Simulation summary

| Crystal | Symmetry | Theory | Bulk modulus [GPa] |
|---|---|---|---|
| GeNb2O6 | Cc, #9 | DFT-r2SCAN | 111 |